| compound | space group | theory | remark | ΔE_f [eV per atom] |
|---|---|---|---|---|
| Zr6GaSi | P-6m2, no. 187 | vdW-DF-cx | - | -0.4 |
| ZnSn2 | C2/m, no. 12 | PET-OMat-S (machine-learned potential) | doubtful: it relaxed to a cell whose proportions differ from the given one's by over 8% | 0.1 |
| WTiSiGe | Pmm2, no. 25 | HSE | doubtful: it includes the strain energy of another functional's geometry | -0.2 |
| PtAl4Si | P4/mmm, no. 123 | optB88-vdW | - | -0.5 |